DFT results

one zirconium atom on an unsupported 1H-MoS2 monolayer with two neighbouring columns of sulfur removed
functional: r2SCAN+rVV10
remark: this method missed its lab check; a lower state that displaces an atom of the sheet isn't counted
E_sheet + E_free atom − E_sheet+atom at the most stable site: 6.79 eV
most favorable site energy measured from bulk zirconium: -0.83 eV
lowest-energy-site energy with respect to an adatom on the pristine monolayer: -3.83 eV

fluorinated wurtzite ZnO(10-10), with 11.9 F per nm², Cl atom (in Cl3Hf; bonded to Hf, and to 2 Zn of the surface) of reacted HfCl4 (split into Cl3Hf (on F, O and Zn) and Cl (on Zn)), at a coverage of 0.75/nm²
functional: r2SCAN on r2SCAN+rVV10 geometries
remark: the surface is metastable, as it has a lower form; other products may be lower
Bader effective charge of chlorine in the ground state: -0.62 e
Bader charge on Cl in the core-hole state, including the charge of the hole: 0.04 e
Bader electrons gained by the adsorbate upon core-hole creation (overestimates the charge transfer): 0.27

gas-phase reaction GaMe2(iBu) → GaHMe2 + Me2C=CH2
functional: PBE0-D3(BJ)
absolute value of the TS imaginary frequency: 688 cm-1
C···H separation in the TS structure for the bond undergoing scission: 1.698 Å
Ga···C separation in the TS structure for the bond undergoing scission: 2.140 Å
r‡(Ga···H), forming: 1.671 Å

indium aluminum nitride InAl7N8 [Cm], point defect Ag_Al, alloy with ordered site occupancy, 2a crystallographic site with 4 adjacent nitrogen atoms, 1.91 Å away on average
functional: DD-RSH-CAM
remark: this charge state isn't settled
dNN(Ag–N) at q = +2: 2.31 Å
displacement of Ag from the lattice site in charge state +2: 0.73 Å
dNN(Ag–N) at q = +1: 2.19 Å
displacement of Ag from the lattice site in charge state +1: 0.02 Å
dNN(Ag–N) at q = 0: 2.15 Å
displacement of Ag from the lattice site in charge state 0: 0.05 Å

F–Sr pair (neutral atoms, isolated), zero of energy at infinitely separated atoms, lowest electronic state obtained
functional: scalar-relativistic ωB97M-V
remark: not checked against measurements
pair potential V(r) at r = 1.6 Å: -1.920 eV
pair potential V(r) at r = 1.8 Å: -4.574 eV

polar orthorhombic (Pca21) ZrO2 with B on 6.25% of the cation sites and compensating vacancies on 1.56% of the O sites, fully relaxed, one Zr30B2O63 SQS, uniform shift-across (SA) switching path through Pbcm, O passing through the cation planes
functional: r2SCAN+rVV10
transition-state cell volume normalized per cation site: 33.14 Å3
calculated E_gap (at the transition state): 4.05 eV

Ca–Rb pair (neutral atoms, isolated), zero of energy at infinitely separated atoms, lowest electronic state obtained
functional: scalar-relativistic ωB97M-V
remark: not checked against measurements
pair potential V(r) at r = 0.25 Å: 8042.7 eV
pair potential V(r) at r = 0.3 Å: 5269.2 eV
pair potential V(r) at r = 0.35 Å: 3665.6 eV
pair potential V(r) at r = 0.4 Å: 2597.9 eV
pair potential V(r) at r = 0.45 Å: 1835.6 eV
pair potential V(r) at r = 0.5 Å: 1336.5 eV

hydroxylated monoclinic ZrO2(-111), with 4.5 bridging OH per nm², reaction OH* + aniline → NHPh* + H2O, 1.33 nm² cell
functional: HSE06-D3(BJ)//r2SCAN+rVV10
remark: r2SCAN+rVV10 missed its lab check on barriers
energy of the transition state with respect to the separated reactants: -1.37 eV

β-Si3N4, point defect O_i, ground-state configuration along the migration path
functional: r2SCAN
remark: a rival form or path lies close; not checked against measurements
lowest principal value of the elastic dipole tensor for q = -2, EF = E_VBM (positive = expansive): -0.7 eV
intermediate principal double-force moment of the defect (elastic dipole, positive = expansive), charge -2, Fermi level at the top of the valence band: 2.9 eV
elastic dipole tensor, max. principal value (q = -2, EF at VBM, > 0 for expansion): 16.2 eV

COS adsorbed on a bare RuAl(110) slab, molecular adsorption, coverage 1.00 nm⁻²
functional: vdW-DF2
remark: the same calculation in r2SCAN+rVV10 missed its lab check; at best metastable, as a reacted form is lower in r2SCAN+rVV10
adsorption energy (negative if bound): -0.79 eV

reaction MoCp2* + O* → Mo(Cp)* + cyclo[CH(O)CHCHCHCH]* on Mo(321)
functional: rev-vdW-DF2
remark: this method puts whole depositions too far uphill
reaction energy E_rxn, non-interacting separate adsorbates: 1.38 eV

C [Fd-3m], W on C's site, neutral, 2 unpaired electrons, 1e20 defects/cm³, 300 K, relaxation-time approximation
functional: HSE06 (partly with r2SCAN force constants) + T-matrix and Boltzmann transport
remark: the same calculation in r2SCAN missed its lab check; leaves out scattering by the defect's spin or reorientation; from a small supercell, whose images affect the defect strongly
ν at 50% cumulative κL: 12 THz
phonon mean free path at 50% cumulative thermal conductivity: 130 nm

amorphous InGaZnO4, Zn atom (bonded to 4 O; 3.30 Å from the defect) at an O vacancy holding one H (charge -1; as H on metal; the missing O was bonded to 1 In and 2 Zn; nearest metals Zn at 1.9 Å, In at 2.2 Å, Zn at 2.4 Å, Ga at 3.0 Å and Zn at 3.5 Å)
functional: r2SCAN
remark: such values missed their lab check; a learned potential made the glass; metals trap two of the electrons, and in HSE06 such forms are almost never as stable as charge +1
⁶⁷Zn NQCC (C_Q): -15.0 MHz
EFG asymmetry parameter η: 0.54

MoOCl4 + N2H4 → MoO(NH2NH)Cl3 + HCl TS (protolysis, gas phase), singlet PES
functional: ωB97X-D3(BJ)
imaginary frequency ν‡ (absolute value): 947 cm-1
sum of Hirshfeld atomic charges Σq over the fragment from reactant 1: -0.41 e

cubic BAs [F-43m], Sb on B's site, with the pure elements as reservoirs
functional: r2SCAN with HSE06 band edges
remark: not converged with the cell's size; an unsure finite-size correction; not checked against measurements
formation energy with the Fermi level at midgap: 5.50 eV
equilibrium charge state for a mid-gap Fermi level: 2 e

β-Ga2O3 [C2/m], vacancy of Ga, charge +1, spin 1, on the Ga site with 4 O at a mean 1.84 Å, about C1 symmetry, nucleus: Ga with 6 O at 1.91 to 2.08 Å, 1.99 Å from the atom with the most spin
functional: HSE06
remark: a lower, rearranged state exists; the state is in doubt; the isotropic part lacks core polarization
⁶⁹Ga A-tensor eigenvalue of least magnitude: -38.8 MHz
gallium-69 hyperfine parameter along the principal axis of second-strongest coupling: -39.0 MHz
largest-magnitude principal value of the ⁶⁹Ga hyperfine tensor: -40.1 MHz

Co [P63/mmc], free-standing 0.99 nm thick (0001) film, 5 atomic layers, 300 K, current along [1-100]
functional: PBEsol
remark: not checked against measurements; a lower magnetic state may have been missed
ballistic conductance per unit width G/W: 16.0 G₀/nm
ballistic conductance normalised to cross-sectional area: 1.25 ×10¹⁵ S/m²
Sharvin conductance per unit area relative to the bulk value: 1.15
ratio of electrical conductivity to that of the bulk for a common constant relaxation time: 1.19
percentage of ballistic conductance carried by majority-spin electrons: 39 %

quartz-type GeO2, V_O–H_i center, charge 0, spin 1/2, about C1 symmetry, nucleus: Ge with 3 O at 1.78 to 2.17 Å, 2.78 Å from the atom with the most spin
functional: DD-PBE0 on HSE06 geometries
remark: this charge is never the stable one
⁷³Ge quadrupolar coupling constant: -106 MHz
net spin within the atom's Voronoi cell: 0.205 electrons

polar orthorhombic (Pca21) Hf0.5Zr0.5O2 with Gd on 6.25% of the cation sites and compensating vacancies on 1.56% of the O sites, (001)-oriented film at -2% biaxial strain, single Hf15Zr15Gd2O63 special quasirandom structure
functional: r2SCAN+rVV10
Z*(Gd), mean: 4.07 e
Z*(Hf), mean: 5.22 e
Z*(Zr), mean: 5.30 e
Z*(O), mean: -2.64 e

c-Si, S_Si–Cl_i center, charge 0, spin 1/2, about Cs symmetry, nucleus: Si with 1 Cl at 2.09 Å and 3 Si at 2.32 to 2.34 Å, 4.77 Å from the atom with the most spin
functional: PBEsol on HSE06 geometries
net spin within the atom's Voronoi cell: 0.048 electrons

tetragonal (P42/nmc) ZrO2 with La on 12.5% of the cation sites, Ge on 6.25% of the cation sites and compensating vacancies on 3.12% of the O sites, stress-free, one quasi-random Zr26La4Ge2O62 cell
functional: HSE06 on r2SCAN+rVV10 geometries
remark: not checked against measurements; the polar phase is strongly distorted; a more distorted form of the stress-free polar phase is lower; the tetragonal cell is distorted, and is tetragonal only on average
highest occupied state relative to that of the ferroelectric Pca2_1 phase (anion alignment): -0.06 eV
conduction band minimum relative to that of the polar Pca21 phase (aligned at the anions): 0.33 eV

the gas-phase dissociative ionization e⁻ + NBr → N⁺ + Br + 2 e⁻
functional: CCSD(T)//ωB97X-D3(BJ)
remark: not checked against measurements
reaction threshold energy from thermochemistry at 0 K: 16.52 eV

reaction 2 Ru(dmbd)(CO)3(g) + 6 SiH3Cl(g) → Ru2Si3(s) + 3 SiCl2(g) + 6 C2H2(g) + 6 CO(g) + 13 H2(g), dmbd: 2,3-dimethylbutadiene
functional: ωB97M(2) with measured sublimation enthalpies and rev-vdW-DF2's formation energy of the solid
remark: the same calculation in ωB97M-V missed its lab check
change in enthalpy on reaction, ΔH, at 298 K: 19.12 eV

gaseous MnMe(CO), name: carbonyl(methyl)manganese
functional: ωB97X-D3(BJ)
remark: a structure keeps a stray imaginary mode
net Hirshfeld charge on the Mn atom: 0.41 e
methyl ligand charge (Hirshfeld): -0.27 e
charge on the carbonyl ligand from Hirshfeld population analysis: -0.15 e
Hirshfeld atomic spin population of manganese: 4.30
spin population on the CH₃ ligand from Hirshfeld analysis: 0.04
Hirshfeld Nα − Nβ for the carbonyl ligand: -0.34

gaseous ZrCp(NEt2)3
functional: PBE0-D3(BJ)
shortest Zr–C bond distance between the central atom and a ligand: 2.516 Å
d_max(Zr-C), center to ligand: 2.585 Å
shortest Zr–N bond distance between the central atom and a ligand: 2.055 Å
d_max(Zr-N), center to ligand: 2.086 Å
IAO atomic charge at the Zr centre: 1.35 e
Bader charge of the central Zr atom: 2.32 e

Si at the Cu(111)/α-quartz SiO2(0001) coincidence interface with O-terminated SiO2, Γ = 1/0.66 atoms/nm², 4:1 interface supercell, twisted by 0°, SiO2 lattice strained 2.8% and 2.8%
functional: PBEsol
remark: the same calculation in r2SCAN missed its lab check; an idealized interface, with no sites tried inside the SiO2; the conductor would break within itself first; the bare oxygen-rich face may have a lower form
Rice-Wang strengthening energy per solute atom (positive = strengthening, negative = embrittling), solute remaining on the Cu surface: 1.15 eV

amorphous Al2O3 surface bearing 7.2 OH groups per nm², tetrakis(dimethylamido)hafnium adsorbed on a full inhibitor layer of (dimethylamino)trimethylsilane (bound by SiMe3(NMe2) + H* → SiC3H9* + C2H7N; 2.7 per nm²), less one molecule per cell,, simulation cell cross-section 1.11 nm²
functional: transition-state theory on r2SCAN+rVV10
remark: not checked against measurements; one patch of a glass that a learned potential made; the slab has a lower form; with estimated vibrations
Arrhenius parameter Ea of molecular desorption at 250 °C: 0.93 eV
log10 of the prefactor of molecular desorption in s⁻¹ at 250 °C: 19.1
log10(k_des/s⁻¹) for molecular desorption at 150 °C: 8.0
log10(k_des/s⁻¹) for molecular desorption at 250 °C: 10.1
log10(k_des/s⁻¹) for molecular desorption at 350 °C: 11.5

bare (110) face of tungsten, reaction MoO2Cl2 → MoOCl2* + O* at a full inhibitor layer of pyridine (bound by pyridine → C5H4N* + ½ H2; 4.7 per nm²), in-plane cell area 1.48 nm², pressure of the gas 10 Pa
functional: transition-state theory on rev-vdW-DF2//r2SCAN+rVV10
remark: not checked against measurements; from a constrained structure, not a true saddle; the adsorbed precursor is ionized, so this holds only at about one per cell; the inhibitors move aside, over an unknown barrier; the rate leaves out the wait in a deeper state, so may be far too fast; the top may be a constrained point on the way into the layer; with estimated vibrations
Arrhenius activation energy referenced to the adsorbed state at 400 °C: 0.61 eV
decadic logarithm of the rate coefficient in s⁻¹ for reaction out of the adsorbed state at 400 °C: 7.5
lg(rf / s⁻¹) per site, reverse reaction excluded, T = 400 °C: 0.3

amorphous In-Zn oxide (In:Zn = 1:1), O atom (bonded to 2 In and 2 Zn; 2.86 Å from the defect) at an O vacancy (charge 0; the missing O was bonded to 2 In and 1 Zn; nearest metals Zn at 1.7 Å, In at 1.7 Å, In at 2.1 Å, In at 3.2 Å and In at 3.4 Å)
functional: LAK on r2SCAN geometries
remark: such values missed their lab check; a learned potential made the glass
C_Q (e²qQ/h) of ¹⁷O: 1.91 MHz

the reaction Ta(NH2)Cl4* → Ta(HCl)(NH)Cl3* on N-terminated ε-TaN(10-11)
functional: r2SCAN+rVV10//rev-vdW-DF2
remark: the same calculation in rev-vdW-DF2 missed its lab check; a bond is so stretched that an adsorbate may be little more than its pieces; the barrier may be far too high, as the path may not begin at the reactant's lowest pose
barrier height from the adsorbed reactant to the transition state: 1.78 eV

dissociative ionization of gaseous GaFI2 into GaI2 + F⁺ + 2 e⁻ by electron impact
functional: CCSD(T)//ωB97X-D3(BJ)
remark: not checked against measurements
reaction threshold energy from thermochemistry at 0 K: 22.46 eV

gas-phase reaction SiH2(NMe3) → SiH2 + NMe3
functional: CCSD(T)//PBE0-D3(BJ)
remark: not checked against measurements
BDE_298: 139.5 kJ/mol